DFT results

We ran GGA-PBE on FeO3Sb in R3c, rhombohedral and found that its lowest optical phonon at the zone centre (negative if imaginary) is 47.71 cm⁻¹.